With ωB97M-V with measured sublimation enthalpies and rev-vdW-DF2's formation energy of the solid, we obtain for the reaction Ta(N(CH3)2)5(g) + 2 SiH4(g) → TaSi2(s) + 5 CH3NCH2(g) + 13/2 H2(g) (remark: this method missed its lab check) an enthalpy of reaction at 298 K of 4.38 eV. With TASK, we obtain for oxygen vacancy near the a-SiO2/a-InGaZnO4 interface (model 2) (5.2 Å from interface 1 in a-InGaZnO4, coordinated by 1 Ga, 1 In and 2 Zn) (remark: one site in one model; a nearby site is lower; a lower state of another sort isn't counted; not converged with the cell's size; a lower structure may be missing; the same calculation in HSE06 missed its lab check) a Hubbard U of the defect level, U_eff, with q = +1 as the middle charge state of -1.00 eV. With PBEsol ΔSCF on r2SCAN+rVV10 geometries, we obtain for a Ru atom (in C10H9Ru; bonded to 10 C) of the adsorbed product of the step RuCp2 → C10H9Ru* + H* (RuCp2 dissociates at a C-H bond of a ring) on clean Ru(0001) (at a coverage of 0.99/nm²) (remark: not checked against measurements; the product may have lower forms; less sure for a transition metal in a compound) a core-level Ru 3d5/2 binding-energy shift (relative to Ru bonded to 10 C in gaseous RuCp2, after adding the adsorbate-free surface's work function) of -0.44 eV. With PBE0-D3(BJ)//ωB97X-D3(BJ), we obtain for the gas-phase dissociative ionization e⁻ + GeCl2(OtBu) → GeCl(OtBu)⁺ + Cl + 2 e⁻ (remark: not checked against measurements) a thermochemical threshold at 0 K of 11.07 eV. With dielectric-dependent range-separated hybrid r2SCAN, we obtain for Mo on Se's site in free-standing monolayer 2H-WSe2 (remark: such values missed their lab check) a transition level ε(1+/0) measured from the VBM of 0.61 eV, a transition level ε(1+/0) measured down from the CBM of 1.97 eV, an ε(+1/0) vs. vacuum of -5.16 eV, a transition level ε(0/1-) measured from the VBM of 1.72 eV, a transition level ε(0/1-) measured down from the CBM of 0.86 eV and an ε(0/-1) vs. vacuum of -4.05 eV. With r2SCAN+rVV10, we obtain for a 5-atom aluminum nucleus on clean TiN(111) (Ti-terminated) (most stable cluster geometry obtained, surface reaction not included) (remark: this method missed its lab check; a larger cell may hold a lower, longer shape; the slab's magnetism may be an artefact) a per-atom dissociation energy of the supported cluster into isolated adatoms of 0.56 eV, an energy required to detach a single atom from the cluster onto the bare surface as an isolated adatom of 1.01 eV, a formation energy per atom with respect to bulk metal of -0.63 eV, an average energy per atom needed to remove all atoms of the cluster from the surface to vacuum as free atoms of 4.37 eV and an energy required to break up into separate 3- and 2-atom clusters on the surface of 1.15 eV. Calculations on an O atom (bonded to 1 Si at 1.66 Å and 1 P at 1.66 Å with an angle of 148°; bonded to the added P; 0.1 Å into the Si from the Si/SiO2 interface at the channel's upper face) at a Si dangling bond (backed by two Si and one O) with P in place of the Si (charge 0; 0.5 Å into the Si from the Si/SiO2 interface at the channel's upper face) in a stack of HfO2/SiO2 (IL)/Si(001) with r2SCAN ΔSCF on HSE06 geometries (remark: atoms' shifts narrowly missed their lab check; one small model of the interface) yield a XPS binding-energy shift of O 1s from the same atom's defect-free value of 0.12 eV. With rev-vdW-DF2, we obtain for the band of the Si-O stretch of OH bonded to Si (mixed with the motion of the slab's own bonds; 4 modes per cell) at the reacting site before the step O-H* + Hf(NEtMe)4 → O-Hf(NEtMe)3* + HNEtMe on amorphous SiO2 with a surface OH density of 4.1 nm⁻² (in-plane cell area of 1.5 nm²) (remark: not checked against measurements; one small patch, and a learned potential made the glass) an IIR per cell (E ⊥ surface) of 250 km/mol. With HSE06 on r2SCAN geometries, we obtain for an O atom (bonded to 3 In and 1 Ga; 3.08 Å from the defect) at interstitial H (charge -1; as a hydroxyl; nearest metals Zn at 2.4 Å, Zn at 2.4 Å, Ga at 2.5 Å, In at 2.9 Å and Ga at 2.9 Å) in amorphous InGaZnO4 of low density (5.53 g/cm³) (remark: such values missed their lab check; a learned potential made the glass; metals trap two of the electrons, and in HSE06 such forms are almost never as stable as charge +1; includes a lasting rearrangement of the glass) a ¹⁷O C_Q of -2.23 MHz. Calculations on the reaction SiH2* → SiH* + H* (decomposition of an adsorbed fragment; the group's H moves to a surface Si atom that is bonded to its site) bridging neighbouring atoms of two dimers in one row (Si and Si) on otherwise clean Si(001)-2×1, with one P atom in the nearest like top site that isn't bonded to the site (2.36 nm² cell) with HSE06-D3(BJ)//r2SCAN+rVV10 (remark: r2SCAN+rVV10 missed its lab check on barriers; a structure isn't fully relaxed) yield a reverse barrier height Eb,rev of 1.01 eV. Calculations on N_i in hexagonal GaN (charge +1, spin 1, about Cs symmetry, nucleus: N with 1 N at 1.26 Å and 2 Ga at 1.96 Å, part of the defect and with the most spin, mean of 2 alike) with r2SCAN on HSE06 geometries (remark: in a test radical the isotropic part was over 25% off the all-electron value) yield an a_iso(¹⁴N) of 23.3 MHz and a nitrogen-14 anisotropic hyperfine parameter (A∥ − a)/2 of 12.6 MHz. Calculations on the reaction O-H* + hexyne → O-(hexyne·H)* (hexyne = 3-hexyne) on a-Al2O3 (7.2 OH/nm²) (A = 1.11 nm² per cell) with optB88-vdW//r2SCAN+rVV10 (remark: r2SCAN+rVV10 missed its lab check on barriers; a lower path may exist; includes a surface proton's move; one patch of a glass that a learned potential made; the slab has a lower form) yield an energy barrier with respect to the adsorbed state of 1.69 eV. With r2SCAN+rVV10, we obtain for rutile TiO2 ((110) film clamped to the lattice of RhO2, space group Cmm2) (remark: not checked against measurements) an O-projected weight of the valence band edge of 1, a relative contribution of Ti orbitals to the CB edge of 0.95 and a relative contribution of O orbitals to the CB edge of 0.05. With r2SCAN+rVV10, we obtain for a wurtzite-type GaN(0001) capacitor with Ta-terminated TaN(111) electrodes at zero bias (monodomain film 8 cation layers thick, rock-salt-type TaN strained into registry with it) (remark: not checked against measurements) a minimum principal strain of the electrode matched to the film (tensile positive) of 2.5 % and a max. principal electrode strain for lattice matching to the film (tensile > 0) of 2.5 %. With transition-state theory on rev-vdW-DF2//r2SCAN+rVV10, we obtain for the reaction Mo(cht)(CO)3 → Mo(cht)(CO)2* + CO* (Mo(cht)(CO)3 = tricarbonyl(cycloheptatriene)molybdenum) at a full inhibitor layer of 3-hexyne (bound by hexyne → C6H9* + ½ H2; 3.3 per nm²), less one molecule per cell, on bare Mo(110) (1.54 nm² cell, gas at 10 Pa) (remark: not checked against measurements; a spectator ligand has slipped on or left its metal; from a constrained structure, not a true saddle; with estimated vibrations) a log10 of the backward rate constant (s⁻¹) at 250 °C of 6.6 and a log10 of the reactive uptake coefficient at 250 °C of 0.0. With rev-vdW-DF2//r2SCAN+rVV10, we obtain for the etch step (*O)SiF3 + HF(g) → *OH + SiF4(g) (HF breaking the last Si-O back bond; once the site has reacted with 2 HF; the site also has a dative bond to *NH2) on amorphous Si2N2O with 1.7 × 10¹⁴ NH2/cm², 3.4 × 10¹⁴ OH/cm² and 3.4 × 10¹⁴ NH/cm² (at the Si that starts bonded to F at 1.64, F at 1.64, F at 1.67, N at 1.75 and O at 1.77 Å, whose 1.77 Å bond breaks, 1.18 nm² cell) (remark: not checked against measurements; one patch of a glass that a learned potential made; one site of one small amorphous model; the reference surface relaxed to a lower form; the surface is metastable, as it has a lower form) an E_ads = E(surface + reactant) − E(surface) − E(reactant) of -0.68 eV and a reaction energy ΔE at the most favourable site found (isolated reactants to isolated products) of -0.45 eV.